Computed values

1. Zn$_4$MgTe$_5$ (P3m1, No. 156): r²SCAN+rVV10 with independent particles and G0W0's gap, where absorption reaches 1 per μm photon energy at α = 1 × 10⁴ cm⁻¹ 2.75 eV
2. LuZn3P3 (P6_3/mmc), gap: HSE06, wavelength: 589, thickness: 500: r²SCAN with independent particles and HSE06's gap, where absorption reaches 1 per μm (remark: by direct transitions alone, 1.30 eV above the indirect gap) photon energy at α = 1 × 10⁴ cm⁻¹ 2.29 eV
3. sodium zinc trihydroxide (P4$_2$bc, No. 106), gap: HSE06, wavelength: 589, thickness: 500: r²SCAN+rVV10 with independent particles and HSE06's gap, where absorption reaches 1 per μm (remark: by direct transitions alone, 0.11 eV above the indirect gap) photon energy at α = 1 × 10⁴ cm⁻¹ 5.37 eV
4. HgMg$_3$Te$_4$ (I$\bar{4}$2m, No. 121): r²SCAN with independent particles and G0W0's gap, where absorption reaches 1 per μm photon energy at α = 1 × 10⁴ cm⁻¹ 2.83 eV
5. YLi$_3$S$_3$ (R$\bar{3}$, No. 148), gap: G0W0, wavelength: 193, thickness: 500: r²SCAN with independent particles and G0W0's gap, where absorption reaches 1 per μm (remark: by direct transitions alone, 0.34 eV above the indirect gap) photon energy at α = 1 × 10⁴ cm⁻¹ 5.19 eV
6. Fe$_4$Cu$_3$NdO$_{12}$ (Im$\bar{3}$, No. 204), gap: HSE06, wavelength: 589, thickness: 30: r²SCAN+U with independent particles and HSE06's gap, where absorption reaches 1 per μm photon energy at α = 1 × 10⁴ cm⁻¹ 2.08 eV
7. V$_2$TiO$_4$ (P$\bar{1}$, No. 2): r²SCAN+U with independent particles and r²SCAN+U's gap, where absorption reaches 1 per μm (remark: by direct transitions alone, 0.13 eV above the indirect gap) photon energy at α = 1 × 10⁴ cm⁻¹ 0.79 eV
8. Cu3Nb2O8 (P-1): r²SCAN+U with independent particles and r²SCAN+U's gap, where absorption reaches 1 per μm (remark: by direct transitions alone, 0.25 eV above the indirect gap) photon energy at α = 1 × 10⁴ cm⁻¹ 2.07 eV
9. Zn$_4$MgS$_5$ (P3m1, No. 156): r²SCAN with independent particles and HSE06's gap, where absorption reaches 1 per μm photon energy at α = 1 × 10⁴ cm⁻¹ 3.52 eV
10. Mg$_2$GeSiN$_4$ (Pmn2$_1$, No. 31): r²SCAN+rVV10 with independent particles and HSE06's gap, where absorption reaches 1 per μm (remark: 0.31 eV above the gap) photon energy at α = 1 × 10⁴ cm⁻¹ 4.32 eV
11. GaCdSbTe (R3m, No. 160), gap: HSE06, wavelength: 589, thickness: 500: r²SCAN with independent particles and HSE06's gap, where absorption reaches 1 per μm photon energy at α = 1 × 10⁴ cm⁻¹ 0.65 eV
12. WBa$_2$O$_5$ (Pnma, No. 62): r²SCAN with independent particles and HSE06's gap, where absorption reaches 1 per μm (remark: by direct transitions alone, 0.08 eV above the indirect gap) photon energy at α = 1 × 10⁴ cm⁻¹ 4.44 eV
13. Ca2BiO2(AsO4) (Cmc21), gap: own, wavelength: 589, thickness: 500: r²SCAN with independent particles and r²SCAN's gap, where absorption reaches 1 per μm (remark: 0.40 eV above the gap) photon energy at α = 1 × 10⁴ cm⁻¹ 4.18 eV
14. CuIn2PSe2 (I-4m2): r²SCAN with independent particles and HSE06's gap, where absorption reaches 1 per μm photon energy at α = 1 × 10⁴ cm⁻¹ 0.99 eV
15. double perovskite barium manganese tungstate: r²SCAN+U with independent particles and r²SCAN+U's gap, where absorption reaches 1 per μm photon energy at α = 1 × 10⁴ cm⁻¹ 2.63 eV
16. HgCu$_2$GeSeS$_3$ (Cm, No. 8), gap: own, wavelength: 589, thickness: 500: r²SCAN with independent particles and r²SCANh's gap, where absorption reaches 1 per μm photon energy at α = 1 × 10⁴ cm⁻¹ 0.88 eV
17. Mg3ZnSe4 (P-43m): an independent-particle absorption spectrum (r²SCAN+rVV10, shifted to HSE06's gap) photon energy at α = 1 × 10⁴ cm⁻¹ 3.27 eV, Δn(ω→0) in the IPA 0.000, polarization-dependent absorption edge shift 0.00 eV, index of refraction n(λ → ∞) at the independent-particle level 2.17, high-frequency dielectric constant ε$_∞$ in the independent-particle approximation 4.73, computed absorption onset relative to the band gap 0.02 eV
18. Ta$_2$AlO$_6$ (Cmmm, No. 65), gap: HSE06, wavelength: 589, thickness: 500: r²SCAN with independent particles and HSE06's gap, where absorption reaches 1 per μm (remark: by direct transitions alone, 0.11 eV above the indirect gap) photon energy at α = 1 × 10⁴ cm⁻¹ 1.44 eV
19. hexagonal FeInO3 (P63/mmc), gap: HSE06, wavelength: 589, thickness: 200: r²SCAN+U with independent particles and HSE06's gap, where absorption reaches 1 per μm (remark: by direct transitions alone, 0.10 eV above the indirect gap) photon energy at α = 1 × 10⁴ cm⁻¹ 3.17 eV
20. InKSe$_2$ (I$\bar{4}$2d, No. 122): r²SCAN with independent particles and HSE06's gap, where absorption reaches 1 per μm photon energy at α = 1 × 10⁴ cm⁻¹ 2.39 eV
21. BeCs$_2$O$_2$ (P2$_1$/c, No. 14): r²SCAN+rVV10 with independent particles and HSE06's gap, where absorption reaches 1 per μm (remark: by direct transitions alone, 0.53 eV above the indirect gap) photon energy at α = 1 × 10⁴ cm⁻¹ 4.94 eV
22. anti-PbCl2-type caesium selenide: an independent-particle absorption spectrum (r²SCAN, shifted to HSE06's gap) (remark: 0.37 eV above the gap) photon energy at α = 1 × 10⁴ cm⁻¹ 3.31 eV
23. Sn$_3$Ba$_2$O$_8$ (P2$_1$/m, No. 11), gap: HSE06, wavelength: 589, thickness: 500: r²SCAN with independent particles and HSE06's gap, where absorption reaches 1 per μm (remark: by direct transitions alone, 0.25 eV above the indirect gap) photon energy at α = 1 × 10⁴ cm⁻¹ 3.91 eV
24. pyrochlore Pt$_2$Y$_2$O$_7$, gap: HSE06, wavelength: 275, thickness: 500: r²SCAN with independent particles and HSE06's gap, where absorption reaches 1 per μm (remark: by direct transitions alone, 0.58 eV above the indirect gap) photon energy at α = 1 × 10⁴ cm⁻¹ 3.77 eV
25. hexagonal GaYO$_3$ (P6$_3$cm, No. 185), gap: HSE06, wavelength: 589, thickness: 500: r²SCAN with independent particles and HSE06's gap, where absorption reaches 1 per μm (remark: by direct transitions alone, 0.24 eV above the indirect gap) photon energy at α = 1 × 10⁴ cm⁻¹ 4.98 eV
26. W$_2$Mg$_4$O$_9$ (C2/c, No. 15): r²SCAN+U with independent particles and r²SCAN+U's gap, where absorption reaches 1 per μm (remark: by direct transitions alone, 0.33 eV above the indirect gap) photon energy at α = 1 × 10⁴ cm⁻¹ 1.89 eV
27. InCdLiSe$_3$ (Cm, No. 8): r²SCAN+rVV10 with independent particles and HSE06's gap, where absorption reaches 1 per μm photon energy at α = 1 × 10⁴ cm⁻¹ 2.16 eV
28. V$_{10}$Mg$_9$O$_{24}$ (P$\bar{1}$, No. 2): r²SCAN+U with independent particles and r²SCAN+U's gap, where absorption reaches 1 per μm (remark: 0.78 eV above the gap) photon energy at α = 1 × 10⁴ cm⁻¹ 1.50 eV
29. Mg$_4$Te$_3$Se (P$\bar{4}$m2, No. 115): r²SCAN+rVV10 with independent particles and HSE06's gap, where absorption reaches 1 per μm photon energy at α = 1 × 10⁴ cm⁻¹ 3.15 eV
30. chalcopyrite zinc tin diphosphide, gap: HSE06, wavelength: 589, thickness: 500: r²SCAN+rVV10 with independent particles and HSE06's gap, where absorption reaches 1 per μm photon energy at α = 1 × 10⁴ cm⁻¹ 1.78 eV
31. stoiberite (V$_2$Cu$_5$O$_{10}$): r²SCAN+U with independent particles and r²SCAN+U's gap, where absorption reaches 1 per μm (remark: by direct transitions alone, 0.44 eV above the indirect gap) photon energy at α = 1 × 10⁴ cm⁻¹ 1.89 eV
32. 4H-zinc(II) sulfide (P6$_3$mc, No. 186), gap: G0W0, wavelength: 589, thickness: 500: r²SCAN with independent particles and G0W0's gap, where absorption reaches 1 per μm photon energy at α = 1 × 10⁴ cm⁻¹ 3.74 eV